First-principles data

| formula | space group | method | result |
|---|---|---|---|
| Cu3SnTe4 | I-42m | r2SCAN | volumetric mass density 6.166 g/cc; average nearest-neighbour interatomic distance 2.591 Å; unit-cell parameter a 6.036 Å; c 12.12 Å; average Cu-site bond length (4 nearest neighbors) 2.561 Å |
| HfPd2Si2 | I4/mmm | PBEsol | volumetric mass density 9.662 g/cc; average nearest-neighbour interatomic distance 2.456 Å; unit-cell parameter a 3.887 Å; c 10.18 Å; average Hf-site bond length (16 nearest neighbors) 3.086 Å |
| TaWTi | Amm2 | r2SCAN | volumetric mass density 13.61 g/cc; average nearest-neighbour interatomic distance 2.762 Å; unit-cell parameter a 3.229 Å; b-axis lattice constant 4.554 Å; c 13.70 Å; average Ti-site bond length (8 nearest neighbors) 2.817 Å |
| ZnCd3Hg2Se4Te2 | Cm | r2SCAN | volumetric mass density 6.353 g/cc; average nearest-neighbour interatomic distance 2.643 Å; unit-cell parameter a 22.84 Å; b-axis lattice constant 4.383 Å; c 7.612 Å; β angle of the conventional unit cell 109.4 deg |
| CrRu2 | I4/mmm | r2SCAN | volumetric mass density 10.88 g/cc; average nearest-neighbour interatomic distance 2.582 Å; unit-cell parameter a 2.652 Å; c 11.03 Å; average Ru-site bond length (12 nearest neighbors) 2.650 Å |
| CuNi2Al3 | P4/mmm | r2SCAN | volumetric mass density 5.999 g/cc; average nearest-neighbour interatomic distance 2.486 Å; unit-cell parameter a 2.888 Å; c 8.688 Å; average Cu-site bond length (8 nearest neighbors) 2.554 Å |
| Sr4YSc7O16 | Pm | r2SCAN | volumetric mass density 4.698 g/cc; average nearest-neighbour interatomic distance 2.173 Å; unit-cell parameter a 9.766 Å; b-axis lattice constant 3.215 Å; c 11.37 Å; β angle of the conventional unit cell 90.46 deg |
| Cd3HgSe2STe | Cm | HSE06 | volumetric mass density 5.987 g/cc; average nearest-neighbour interatomic distance 2.635 Å; unit-cell parameter a 16.19 Å; b-axis lattice constant 4.383 Å; c 7.570 Å; β angle of the conventional unit cell 117.9 deg |